Computed values

When La2Cu2AlInGa4 (Pmm2) (+1.5% (100) biaxial strain) is calculated with HSE06, the theoretical band gap is 0.00 eV.

We ran r2SCAN0 on Ga5NPAs3 (P1) (P1 order with 45% unlike pairs) and found that its theoretical band gap is 1.54 eV.

When the barium magnesium nickel phosphide BaMgNi5P2 (P4/mmm) (+0.5% [110] uniaxial strain) is calculated with mBEEF, the theoretical band gap is 0.00 eV.

When Zn4TeSSe2 (Pm) (Pm site ordering, fraction of unlike pairs = 46%) is calculated with HSE06, the theoretical band gap is 1.84 eV.

We ran HSEsol on Hf6Al2PN (C2/m) and found that its theoretical band gap is 0.00 eV.

When Pt5Zn3 intermetallic (Pbam) (at the lattice parameters of Pt5Al3) is calculated with HSE06, the theoretical band gap is 0.00 eV.

We ran HSE06 on CoIn2 intermetallic (Fddd) (under 2.5 GPa) and found that its theoretical band gap is 0.00 eV.

When the hafnium titanium molybdenum sulfide HfTi3MoS10 (P3m1) (at the lattice parameters of HfTi3MoSe10) is calculated with MS-B86bl, the theoretical band gap is 0.00 eV.

When MgIrZn2O6 (R3) is calculated with MS1, the theoretical band gap is 0.00 eV.

When the tungsten antimonide W5Sb4 (I4/m) is calculated with r2SCAN, the theoretical band gap is 0.00 eV.

We ran WC on HfIrIn5 intermetallic (P4/mmm) and found that its theoretical band gap is 0.00 eV.

When NbF4 (I4/mmm) (+3% biaxial strain in the (001) plane, other dimensions held) is calculated with LDA, the theoretical band gap is 0.00 eV.

When PdSnSe3 (C2/m) is calculated with v2-sregTM, the theoretical band gap is 0.77 eV.

When Al2SnSe (I-42d) (at 4 GPa) is calculated with DD-RSH-CAM, the theoretical band gap is 1.43 eV.

We ran HSE06 on Pb3Zn3S2Se4 (Cm) and found that its theoretical band gap is 1.63 eV.

When Ga4Al2As3Sb3 (P3m1) (-3% biaxial strain in the (0001) plane) is calculated with HSE06, the theoretical band gap is 0.53 eV.

When AuPF6 (F-43m) is calculated with DSH, the theoretical band gap is 6.56 eV.

We ran OFR2 on the rubidium magnesium copper telluride RbMgCuTe2 (I-4m2) (+2% [110] uniaxial strain) and found that its theoretical band gap is 1.92 eV.

When the barium cobalt osmium oxide Ba2CoOsO6 (P4/mmm) (P4/mmm site ordering, fraction of unlike pairs = 33%) is calculated with HSE06, the theoretical band gap is 0.00 eV.

When the cesium rubidium potassium antimonide Cs4RbKSb2 (P-62m) (at the lattice parameters of Cs4RbKBi2) is calculated with HSE06, the theoretical band gap is 0.61 eV.

We ran revTPSS on the vanadium gallium selenide VGaSe2 (R-3m) and found that its theoretical band gap is 0.00 eV.

We ran r2SCAN+SOC on Ta4C3P (R-3m) (at the lattice parameters of Zr4C3P) and found that its theoretical band gap is 0.00 eV.

We ran r2SCAN on Cu4Ni2SiGeO10 (Cm) and found that its theoretical band gap is 0.50 eV.

When A15 Cr3Rh (Pm-3n) (+1% biaxial strain in the (001) plane, other dimensions held) is calculated with HISS, the theoretical band gap is 0.00 eV. Experimentally, unstrained Cr3Rh (A15, Pm-3n) has a band gap of 0 eV (a metal, no gap).